Computed values

Task: estimate the r2SCAN meta-GGA result for Ta replacing Al in CuAu-ordered Ga0.5Al0.5As in #115 (an ordered alloy).
Answer: shortest Ta–As bond length, q = +1 2.51 angstrom, tantalum displacement from the lattice site in the +1 charge state 0.02 angstrom, shortest Ta–As bond length, q = 0 2.53 angstrom and tantalum displacement from the lattice site in the 0 charge state 0.02 angstrom

Q: What does PBE0-D3(BJ)//ωB97X-D3(BJ) give for the gas-phase dissociative ionization e⁻ + Ir(allyl)(CO)3 → Ir(CO)3 + allyl⁺ + 2 e⁻ (remark: not checked against measurements)?
A: The 0 K thermochemical threshold energy is 10.98 eV.